Q: What does LDA give for a 2D form of V$_2$CO$_2$?
A: The electronic DOS in a window of about ±0.4 eV centered on the Fermi energy is 0.705 states/eV per atom, the DOS spin polarization near E$_F$ is 22.41 % and the maximum site-projected spin moment is 0.401 μ_B.

Task: estimate the GFN1-xTB (tight binding) result for PbGe11 [P3m1].
Answer: electronic DOS in a window of about ±0.4 eV centered on the Fermi energy 0.130 states/eV per atom

Task: estimate the rev-vdW-DF2 result for a 2D form of niobium tungsten sulfide NbWS$_4$ [Cm, monoclinic] (1 monolayer).
Answer: electronic DOS in a window of about ±0.2 eV centered on the Fermi energy 0.485 states/eV per atom

Task: estimate the PET-OMat-S (machine-learned potential) result for a zinc-for-mercury substitution in lithium actinium mercury germanide LiAc$_4$HgGe$_2$ [R$\bar{3}$m, rhombohedral] (sublattice concentration 1/4).
Answer: substitution energy E$_{sub}$ 0.29 eV

Task: estimate the MACE-MPA-0 (machine-learned potential) result for ordered Ba$_{0.5}$Ca$_{1.5}$ZnN$_2$ [Amm2, orthorhombic].
Answer: highest Gamma-point phonon wavenumber of the calculated cell 697.2 cm⁻¹ and enthalpy of mixing ΔH$_{mix}$ from the I4/mmm end members Ca$_2$ZnN$_2$ and Ba$_2$ZnN$_2$ 93.07 meV per atom

Q: What does PBEsol give for niobium phosphide (110) [I4$_1$md, tetragonal] (10.6 Å thin film)?
A: The specific surface energy is 2.50 J/m^2.

Q: What does LDA give for ordered Ga$_{0.5}$In$_{0.5}$Sb [P3m1, trigonal]?
A: The unit cell dimension a is 4.410 Å and the cell length c is 7.293 Å.

Task: estimate the LDA result for copper (111) (4.2 Å thin film) (remark: doubtful: it includes the strain energy of another functional's geometry).
Answer: specific surface energy 1.79 J/m^2
Experimentally, Cu (Fm-3m) has a mean surface energy of 1.72 J/m² (solid at melting point).

Q: What does r²SCAN give for Ga substituting for Ge (site 7 of 10) in Ge5Si [P3m1] (2.5% Ga)?
A: The unit cell dimension a is 3.963 Å, the cell length c is 19.65 Å, the average distance from the impurity site to the 4 nearest atoms is 2.421 Å and the volume change per atom is -0.066 %.

Q: What does HSE06 give for a 2D form of PbMnCl$_2$I$_2$ [P2/m, monoclinic] (2-layer) (remark: doubtful: the step to a band edge, which was taken from another method's bands, may not hold here)?
A: The calculated electronic band gap is 3.51 eV.

Q: What does PBE+D3(BJ) give for a (10$\bar{1}$0)-oriented film of aluminum arsenide (t ≈ 14 Å, outermost As atoms replaced with Sb)?
A: The CBM depth below vacuum is 3.74 eV.

Q: What does PBE+D3(BJ) give for a 2D form of Bi$_2$Te$_2$S [R$\bar{3}$m, rhombohedral] (2-layer)?
A: The CBM depth below vacuum is 4.52 eV.

Q: What does PET-OMat-S (machine-learned potential) give for VReSi4 [C2/m] (remark: without LO-TO splitting)?
A: The top zone-centre optical mode is 455 cm⁻¹.

Task: estimate the PBEsol result for ferrous fluoride (001) [P4$_2$/mnm, tetragonal] (4.2 Å thin film) (remark: not the ground state).
Answer: electron work function 4.10 eV

Task: estimate the PBEsol result for a vanadium-for-tungsten substitution in niobium tungsten selenide NbWSe$_4$ [P$\bar{6}$m2, hexagonal] (sublattice concentration 1/4) (remark: doubtful).
Answer: electronic DOS in a window of about ±0.4 eV centered on the Fermi energy 0.521 states/eV per atom

Task: estimate the PBE result for TeSe$_5$ [P1, triclinic].
Answer: unit cell dimension a 4.496 Å, length of lattice vector b 6.824 Å and cell length c 6.841 Å